According to HISS, CdF6K2Na(1 0 0) surface in I4/m (6.0 Å thick layer) (remark: doubtful: it includes the strain energy of another functional's geometry) has a specific surface energy of 0.3 J m⁻².